Calculations on a regular As-As bond with added NH near the interface of Al2O3 on As-terminated In0.5Ga0.5As(001) (1.2 Å into the In0.5Ga0.5As from interface 1, the upper As-terminated (001) face of In0.5Ga0.5As against Al2O3) with r2SCAN (remark: one site in one model; a lower structure may be missing; includes a wider rearrangement of the stack; not checked against measurements) yield a ΔE_pass vs. N2 and H2 molecules, Fermi level at the In0.5Ga0.5As midgap (exothermic < 0) of 0.00 eV and a passivation reaction energy (negative if exothermic) from NH3, releasing H2 (Fermi level at mid-gap of In0.5Ga0.5As) of 0.99 eV.